Relaxed structures from a DFT study of C on O's site next to interstitial Cu in SiO2 (P3221)

They can include metastable forms and reference structures, such as a clean host or a free molecule. Learned potentials proposed many of the starting structures, and made any amorphous part.

A periodic cell (CCuO95Si48, charge -2, net moment 1 μB), relaxed in HSE06:
145
Lattice="-12.2981 4.2602 0 -2.4596 -12.7805 0 7.3788 4.2602 10.8321" pbc="T T T"
Si -8.513 -6.289 0.035
Si -3.608 -6.242 0.006
Si -1.195 -2.092 0.108
Si -13.415 -6.227 0.287
O -4.681 -10.569 0.424
O -11.731 -6.241 0.425
O -7.014 -6.069 0.592
O -2.132 -5.939 0.557
O -7.1 2.616 0.62
O -2.247 -11.654 0.706
O -9.539 -1.78 0.657
O -4.625 -1.739 0.657
Si -1.339 0.903 0.848
O -12.018 2.269 0.75
O -12.013 -2.49 1.123
O -7.072 -2.498 1.102
O -9.476 1.753 1.134
O -4.695 1.766 1.093
O -4.58 -6.707 1.204
O -2.224 -2.635 1.238
O -9.402 -6.755 1.289
Si -10.939 -6.509 1.789
Si -6.055 -6.526 1.812
Si -1.163 -6.403 1.767
Si -8.506 -2.268 1.79
Si -3.679 -2.32 1.842
Si -10.896 1.946 1.847
Si -6.119 2.061 1.772
O -1.139 -9.97 1.925
O -1.733 0.406 2.333
O -6.569 -7.921 2.442
O -4.268 -3.687 2.426
O -6.653 0.688 2.423
O -11.426 -7.855 2.541
O -8.969 -3.644 2.47
O -1.785 -7.588 2.58
O -11.24 0.576 2.601
O -1.035 -5.178 2.8
O -10.868 -5.342 2.912
O -8.421 -1.15 2.944
O 1.479 -1.145 2.943
O -3.581 -9.512 3.035
Si -2.045 -9.155 2.958
O -6.085 -5.421 2.986
O -3.614 -1.234 3.036
O -6.007 3.149 2.954
Si -7.501 -8.523 3.61
Si -9.939 -4.25 3.61
Si -0.076 -4.208 3.614
Si -7.514 -0.002 3.598
Si -2.641 -0.049 3.56
Si -9.898 4.229 3.643
Si -5.128 -4.3 3.652
Cu -4.068 -8.073 4.155
O -0.973 -2.999 4.177
O -3.556 1.122 4.176
O -8.387 -7.369 4.289
O -10.826 -3.071 4.256
O -6.075 -3.136 4.256
O -8.482 1.065 4.305
O 1.4 0.935 4.427
O -1.361 -9.266 4.469
O -6.544 -0.617 4.727
O -9.051 -4.896 4.793
O 0.689 -4.901 4.843
O -4.177 -4.846 4.808
O -1.706 -0.576 4.767
O -8.921 3.577 4.757
O -4.157 3.579 4.778
Si -8.48 -6.25 5.444
Si -3.763 -6.348 5.432
Si 1.283 -6.264 5.448
Si -6.098 -2.012 5.407
Si -1.151 -1.952 5.382
Si -3.626 2.183 5.384
Si 1.387 2.241 5.369
Si -8.524 2.193 5.454
O -2.209 -6.045 5.977
O 2.839 2.436 6.049
O -7.049 -5.949 6.102
O -4.653 -1.787 6.068
O -9.599 -1.673 6.144
O 0.271 -1.682 6.083
O -7.091 2.352 6.149
O -2.204 2.422 6.085
O -7.147 -2.462 6.543
O -2.171 -2.533 6.481
O -4.628 1.647 6.532
O 0.258 -6.814 6.554
O 2.706 -2.498 6.577
O 0.325 1.959 6.558
O -7.01 5.987 6.6
O -4.573 -6.42 6.888
Si -1.222 -6.511 7.137
Si -3.596 -2.269 7.192
Si 1.265 -2.221 7.226
Si 3.819 1.949 7.216
Si -1.129 2.054 7.223
Si -8.561 -2.207 7.263
Si -6.025 1.928 7.281
Si -6.084 -6.303 7.36
O -1.695 -7.888 7.832
O 3.163 -7.846 7.871
O -4.078 -3.626 7.885
O 0.719 -3.589 7.859
O 3.296 0.565 7.855
O -1.522 0.66 7.934
O -4.122 5.071 7.986
O -6.481 0.603 8.063
O -1.119 -5.384 8.307
O -3.428 -1.086 8.272
O -5.893 3.155 8.315
O 3.888 -5.379 8.434
O 1.36 -1.107 8.385
O 3.854 3.059 8.378
O -1.134 3.187 8.376
O -6.186 -5.134 8.47
Si 2.197 -8.477 9.013
Si -0.211 -4.256 8.994
Si -2.527 0.003 9.02
Si 2.326 0.01 9.017
Si -5.046 4.306 9.049
Si -0.161 4.308 9.002
Si -5.117 -4.053 9.062
Si -7.48 -0.027 9.182
O 1.089 -7.386 9.494
O -5.87 -2.765 9.576
O 1.422 1.198 9.618
O -1.139 -3.142 9.692
O 3.823 -3.105 9.684
O -3.485 1.14 9.651
O -6.068 5.351 9.73
O -1.052 5.47 9.656
O 0.749 -4.876 10.139
O -4.241 -4.828 10.199
O -1.652 -0.647 10.212
O 3.212 -0.611 10.199
O -4.102 3.64 10.177
O 0.771 3.664 10.16
O -6.686 -0.588 10.444
C 5.622 3.824 10.473
Si 1.189 -6.313 10.707
Si -3.606 2.249 10.817
Si 1.317 2.292 10.797
Si -1.169 6.603 10.791

A periodic cell (CCuO95Si48, charge -3), relaxed in HSE06:
145
Lattice="-12.2981 4.2602 0 -2.4596 -12.7805 0 7.3788 4.2602 10.8321" pbc="T T T"
Si -13.538 -6.358 0.024
Si -8.518 2.271 0.006
Si -3.733 -6.323 0.058
Si -1.19 -1.967 0.061
O -4.633 -10.496 0.446
O -7.116 -5.638 0.527
O -9.546 -1.761 0.593
O -7.069 2.539 0.613
O -2.278 -6.134 0.715
O -4.641 -1.797 0.659
O -12.157 -6.033 0.776
O -12.002 2.318 0.752
Si -1.343 0.926 0.87
O -2.229 -11.404 0.992
O -4.665 1.716 0.999
O -4.819 -6.756 1.147
O -9.636 -6.581 1.055
O -7.109 -2.527 1.082
O -12.023 -2.417 1.058
O -2.178 -2.679 1.185
O -9.487 1.76 1.184
Si -6.317 -6.454 1.709
Si -11.027 -6.481 1.827
Si -1.146 -6.513 1.795
Si -8.545 -2.266 1.755
Si -3.62 -2.331 1.801
Si -6.042 2.036 1.772
Si -10.929 1.966 1.866
O -7.268 -7.674 1.983
O -6.595 0.611 2.346
O -4.222 -3.7 2.416
O -9.089 -3.619 2.43
O -1.752 0.516 2.391
O -11.418 -7.898 2.486
O -1.436 -7.893 2.516
O -11.337 0.586 2.584
O -1.065 -5.318 2.88
O -8.438 -1.143 2.906
O -10.942 -5.376 2.997
O -6.098 -5.447 2.975
O -3.569 -1.244 2.999
O 1.462 -1.136 2.989
O -5.952 3.071 2.957
O -3.344 -9.646 3.095
Cu -5.125 -9.091 3.233
Si -7.258 -8.603 3.547
Si -7.483 -0.001 3.531
Si -2.419 -8.532 3.648
Si -9.968 -4.265 3.627
Si -5.143 -4.318 3.584
Si -0.129 -4.248 3.615
Si -2.663 -0.021 3.573
Si -9.891 4.254 3.643
O -8.272 -7.388 4.208
O -6.072 -3.164 4.226
O -1.053 -3.078 4.219
O -8.419 1.113 4.216
O -3.222 -7.255 4.283
O -10.881 -3.116 4.297
O -3.626 1.048 4.29
O 1.493 1.13 4.307
O -9.018 -4.911 4.741
O -6.554 -0.644 4.685
O -1.675 -0.589 4.731
O -1.413 -9.059 4.824
O -4.18 -4.874 4.757
O 0.696 -4.908 4.823
O -8.961 3.598 4.792
O -4.759 3.396 5.174
Si -8.45 -6.316 5.344
Si -3.553 -6.203 5.422
Si -6.101 -2.029 5.365
Si -1.144 -1.95 5.369
Si -8.492 2.189 5.416
Si 1.37 2.281 5.432
Si 1.279 -6.264 5.451
Si -3.805 2.171 5.469
O -4.641 -1.853 6.016
O 0.302 -1.705 6.028
O -7.044 -5.937 6.056
O -9.573 -1.682 6.071
O -2.322 2.529 6.063
O -2.179 -5.825 6.183
O -7.105 2.305 6.183
O 2.782 2.426 6.181
O -4.59 -6.773 6.526
O 2.711 -2.575 6.492
O -7.123 -2.455 6.531
O -2.14 -2.448 6.533
O 0.222 1.834 6.478
O -7.014 5.992 6.518
O 0.259 -6.747 6.595
O -4.602 1.429 6.713
Si -1.228 2.063 7.13
Si -6.036 -6.475 7.176
Si -8.573 -2.254 7.208
Si -3.599 -2.248 7.174
Si 1.301 -2.242 7.173
Si -1.165 -6.441 7.275
Si -6.021 1.91 7.306
Si 3.881 1.966 7.261
O 3.171 -7.895 7.775
O 0.733 -3.59 7.835
O -1.689 0.664 7.789
O -1.721 -7.83 7.864
O -3.989 -3.646 7.865
O 3.395 0.564 7.91
O -4.11 4.968 7.876
O -6.58 0.617 8.095
O -5.916 -5.34 8.317
O -3.585 -1.085 8.288
O 1.439 -1.116 8.313
O -1.11 3.16 8.319
O 3.818 -5.417 8.383
O -5.915 3.14 8.356
O 3.95 3.061 8.426
O -1.072 -5.354 8.462
Si -2.667 0.076 8.92
Si -4.991 -4.223 8.99
Si 2.38 -0.013 9.015
Si -5.064 4.342 9.008
Si -0.17 4.27 9.004
Si 2.31 -8.461 9.072
Si 4.697 -4.304 9.137
Si -0.135 -4.188 9.059
O 1.205 -7.276 9.397
O -5.864 -3 9.541
O 1.435 1.148 9.608
O -3.583 1.231 9.571
O 3.711 -3.178 9.725
O -1.041 -3.022 9.69
O -1.097 5.394 9.69
O -6.018 5.453 9.667
O -1.759 -0.529 10.088
O 0.774 3.607 10.13
O -4.148 -4.876 10.199
O 0.841 -4.805 10.168
O 3.233 -0.661 10.21
O -4.095 3.736 10.159
O -6.758 -0.696 10.339
C 5.703 3.923 10.497
Si 1.254 -6.284 10.679
Si -1.173 -1.851 10.8
Si 1.315 2.239 10.791
Si -3.621 2.326 10.756
